Computed values

Ag2AuAl [C2/m] | DFT (r2SCAN) | unscreened plasma energy of free electrons: 7.94 eV | least unscreened plasma energy over polarisations: 7.23 eV | plasmonic quality −ε1/ε2 at 633 nm: 0.86 | sunlight absorbed by an opaque piece: 23 % | daylight through a 10 nm film: 29 % | width of hyperbolic range: 0.00 eV
WPdPt2 [P4/mmm] | DFT (r2SCAN) | unscreened plasma energy of free electrons: 7.01 eV | least unscreened plasma energy over polarisations: 5.30 eV | plasmonic quality −ε1/ε2 at 633 nm: 0.15 | sunlight absorbed by an opaque piece: 30 % | daylight through a 10 nm film: 14 % | width of hyperbolic range: 0.00 eV
Ti3TaAl2 [P-3m1, #164] | DFT (r2SCAN) | unscreened plasma energy of free electrons: 2.98 eV | least unscreened plasma energy over polarisations: 2.60 eV | lowest plasmon: 17.38 eV | sunlight absorbed by an opaque piece: 45 % | daylight through a 10 nm film: 21 % | width of hyperbolic range: 0.00 eV
BaFeF6 [R-3m, #166] | r2SCAN+U | unscreened plasma energy of free electrons: 1.39 eV | least unscreened plasma energy over polarisations: 1.21 eV | lowest plasmon: 1.06 eV | width of clear window above plasmon: 0.72 eV | sunlight absorbed by an opaque piece: 86 % | daylight through a 10 nm film: 86 %
AlHf4N3 [P63/mmc, #194] | DFT (r2SCAN) | unscreened plasma energy of free electrons: 2.98 eV | least unscreened plasma energy over polarisations: 2.91 eV | lowest plasmon: 17.55 eV | plasmonic quality −ε1/ε2 at 633 nm: 0.09 | sunlight absorbed by an opaque piece: 37 % | daylight through a 10 nm film: 17 %
AuSb2Te [R-3m, #166] | r2SCAN+rVV10 | unscreened plasma energy of free electrons: 8.94 eV | least unscreened plasma energy over polarisations: 8.49 eV | lowest plasmon: 16.08 eV | plasmonic quality −ε1/ε2 at 633 nm: 2.6 | sunlight absorbed by an opaque piece: 12 % | daylight through a 10 nm film: 20 %
LaHfNi2Si2 [P-3m1, #164] | DFT (r2SCAN) | unscreened plasma energy of free electrons: 3.54 eV | least unscreened plasma energy over polarisations: 3.36 eV | lowest plasmon: 15.39 eV | sunlight absorbed by an opaque piece: 52 % | daylight through a 10 nm film: 31 % | width of hyperbolic range: 0.00 eV
Rh3Zn5 [I4/mmm] | DFT (r2SCAN) | unscreened plasma energy of free electrons: 5.45 eV | least unscreened plasma energy over polarisations: 4.60 eV | lowest plasmon: 13.34 eV | plasmonic quality −ε1/ε2 at 633 nm: 0.33 | sunlight absorbed by an opaque piece: 39 % | daylight through a 10 nm film: 28 %
ErS2 [P4/nmm, #129] | DFT (r2SCAN) | unscreened plasma energy of free electrons: 5.57 eV | least unscreened plasma energy over polarisations: 0.18 eV | lowest plasmon: 2.59 eV | width of clear window above plasmon: 0.00 eV | plasmonic quality −ε1/ε2 at 633 nm: 0.62 | sunlight absorbed by an opaque piece: 44 %
Ba2Pd4ZnSn3 [P-4m2, #115] | DFT (r2SCAN) | unscreened plasma energy of free electrons: 4.11 eV | least unscreened plasma energy over polarisations: 3.16 eV | lowest plasmon: 11.16 eV | plasmonic quality −ε1/ε2 at 633 nm: 0.61 | sunlight absorbed by an opaque piece: 37 % | daylight through a 10 nm film: 43 %
Ca3Pt4Ga4 [I-43m, #217] | DFT (r2SCAN) | unscreened plasma energy of free electrons: 2.77 eV | lowest plasmon: 12.11 eV | plasmonic quality −ε1/ε2 at 633 nm: 0.44 | sunlight absorbed by an opaque piece: 42 % | daylight through a 10 nm film: 42 % | mean interband ε2 from 800 to 2500 nm: 43
Ag2Au9Sb [P4/mmm, #123] | DFT (r2SCAN) | unscreened plasma energy of free electrons: 5.81 eV | least unscreened plasma energy over polarisations: 5.59 eV | plasmonic quality −ε1/ε2 at 633 nm: 1.4 | sunlight absorbed by an opaque piece: 25 % | daylight through a 10 nm film: 35 % | width of hyperbolic range: 0.00 eV
SrMgPd2Si2 [P-3m1, #164] | DFT (r2SCAN) | unscreened plasma energy of free electrons: 5.39 eV | least unscreened plasma energy over polarisations: 1.78 eV | lowest plasmon: 14.25 eV | plasmonic quality −ε1/ε2 at 633 nm: 0.50 | sunlight absorbed by an opaque piece: 38 % | daylight through a 10 nm film: 50 %
CaRh5As2 [Immm] | DFT (r2SCAN) | unscreened plasma energy of free electrons: 3.67 eV | least unscreened plasma energy over polarisations: 3.15 eV | lowest plasmon: 15.19 eV | plasmonic quality −ε1/ε2 at 633 nm: 0.22 | sunlight absorbed by an opaque piece: 39 % | daylight through a 10 nm film: 22 %
Zr3Co2NiAl3 [P-62m, #189] | DFT (r2SCAN) | unscreened plasma energy of free electrons: 2.71 eV | least unscreened plasma energy over polarisations: 1.90 eV | lowest plasmon: 16.70 eV | sunlight absorbed by an opaque piece: 43 % | daylight through a 10 nm film: 16 % | width of hyperbolic range: 0.00 eV
Sr4Al5 [P63/mmc, #194] | DFT (r2SCAN) | unscreened plasma energy of free electrons: 2.34 eV | least unscreened plasma energy over polarisations: 2.26 eV | lowest plasmon: 11.12 eV | plasmonic quality −ε1/ε2 at 633 nm: 0.02 | sunlight absorbed by an opaque piece: 45 % | daylight through a 10 nm film: 26 %
Mg2Ag9Ga [P4/mmm, #123] | DFT (r2SCAN) | unscreened plasma energy of free electrons: 7.72 eV | least unscreened plasma energy over polarisations: 7.48 eV | lowest plasmon: 7.53 eV | plasmonic quality −ε1/ε2 at 633 nm: 3.6 | sunlight absorbed by an opaque piece: 15 % | daylight through a 10 nm film: 48 %
PdZn3 [I4/mmm, #139] | DFT (r2SCAN) | unscreened plasma energy of free electrons: 7.18 eV | least unscreened plasma energy over polarisations: 5.45 eV | lowest plasmon: 13.57 eV | plasmonic quality −ε1/ε2 at 633 nm: 0.41 | sunlight absorbed by an opaque piece: 31 % | daylight through a 10 nm film: 25 %
CaAu2GaAl [P4/nmm] | DFT (r2SCAN) | unscreened plasma energy of free electrons: 5.42 eV | least unscreened plasma energy over polarisations: 2.98 eV | lowest plasmon: 11.24 eV | plasmonic quality −ε1/ε2 at 633 nm: 1.2 | sunlight absorbed by an opaque piece: 26 % | daylight through a 10 nm film: 29 %
Li6Ir2Ge [R-3m, #166] | DFT (r2SCAN) | unscreened plasma energy of free electrons: 5.38 eV | least unscreened plasma energy over polarisations: 2.65 eV | lowest plasmon: 14.60 eV | plasmonic quality −ε1/ε2 at 633 nm: 0.06 | sunlight absorbed by an opaque piece: 43 % | daylight through a 10 nm film: 27 %
Au2PoS [Cm, #8] | r2SCAN+rVV10 | unscreened plasma energy of free electrons: 1.90 eV | least unscreened plasma energy over polarisations: 1.17 eV | lowest plasmon: 11.34 eV | interband onset: 0.90 eV | sunlight absorbed by an opaque piece: 53 % | daylight through a 10 nm film: 26 %
Zr5Mn4In [P4/mmm, #123] | DFT (r2SCAN) | unscreened plasma energy of free electrons: 3.28 eV | least unscreened plasma energy over polarisations: 1.16 eV | lowest plasmon: 14.79 eV | plasmonic quality −ε1/ε2 at 633 nm: 0.11 | sunlight absorbed by an opaque piece: 41 % | daylight through a 10 nm film: 26 %
Zr4CuInN2 [P-6m2, #187] | DFT (r2SCAN) | unscreened plasma energy of free electrons: 3.25 eV | least unscreened plasma energy over polarisations: 2.05 eV | lowest plasmon: 14.67 eV | sunlight absorbed by an opaque piece: 44 % | daylight through a 10 nm film: 27 % | width of hyperbolic range: 0.00 eV
La3RuBi [P63/mmc] | r2SCAN+rVV10 | unscreened plasma energy of free electrons: 2.97 eV | least unscreened plasma energy over polarisations: 2.65 eV | lowest plasmon: 10.50 eV | sunlight absorbed by an opaque piece: 47 % | daylight through a 10 nm film: 22 % | width of hyperbolic range: 0.00 eV